DFT results

Formula	Space group	System	Functional	Remark	ΔEf [eV/atom]	measured
wurtzite MgSe	-	-	PBEsol	-	-1.22	MgSe (NaCl type (B1), Fm-3m): formation enthalpy -272 kJ/mol (298 K)
Ca2 N1	#166	-	r2SCAN	-	-0.91	-
Ir1 Ru2	#12	-	PET-OMAD-S (machine-learned potential)	-	-0.03	-
SiO2	P6222	-	r2SCAN	-	-3.05	SiO2 (alpha quartz, P3121): formation enthalpy -910.94 kJ/mol
TiSnS2Se2	Pm	sheet, 1 layer	optB88-vdW	doubtful: it includes the strain energy of another functional's geometry	-0.75	-
Br12 Cs4 Hf1 Zr1	#166	-	PBE	doubtful: it includes the strain energy of another functional's geometry	-2.08	-
Ta2NbRu3	P4/mmm	-	SevenNet-l3i5 (machine-learned potential)	-	-0.27	-
Al4 Ga1 P5	#44	-	PET-OMAD-S+D3(BJ) (machine-learned potential)	-	-0.48	-
Al1 N5 Sc2 Y2	#160	-	r2SCAN	doubtful: it includes the strain energy of another functional's geometry	-1.85	-
N2 O1 Si1 Ti1	#8	-	LDA	doubtful: it includes the strain energy of another functional's geometry	-2.04	-
Si1 Zr2	#140	-	SevenNet-l3i5 (machine-learned potential)	-	-0.77	formation enthalpy -209.2 kJ/mol
Ba1 O6 Sr1 Ti2	#225	-	AM05	-	-3.11	-
Nb1 O10 Ta3	#1	-	r2SCAN	doubtful: it includes the strain energy of another functional's geometry	-3.04	-
K8 O12 Si1 Sn3	#6	-	r2SCAN	-	-1.96	-
Hf3 O8 W1	#115	-	PBEsol	-	-2.98	-
Al2 Co1 Pt1	#26	-	LDA	doubtful: it includes the strain energy of another functional's geometry	-0.66	-
Mg1 Te2 Zn1	#31	-	PW91	-	-0.63	-
Li2 Mg1	#139	-	PBE	-	-0.05	-
Co1 Fe2	#69	-	AM05	doubtful: it includes the strain energy of another functional's geometry	0.01	-
ScInN2	R-3m	-	PBE	doubtful: it includes the strain energy of another functional's geometry	-0.76	-
K4BrCl3	Im-3m	-	PBE	-	-1.88	-
In3P2As	I4/mmm	-	r2SCAN	-	-0.10	-
A-type Y2O3	#164	-	PBE	-	-3.54	Y2O3 (Ia-3): formation enthalpy -440 kcal/mol (298 K)
rutile-type IrO2	-	-	PBEsol	-	-0.88	formation enthalpy -242 kJ/mol